At the MACE-MPA-0 (machine-learned potential) level, rhombohedral bismuth ruthenium aluminum oxide Bi₂RuAlO₆ (space group R-3, no. 148) (remark: without LO-TO splitting) shows a highest phonon wavenumber at q = 0 (without LO–TO splitting) of 578 cm⁻¹.

According to DFT (PBEsol), BaSnCSe (space group R3m) (at 2 GPa) has a mean Fermi speed of 2.217 10⁵ m/s.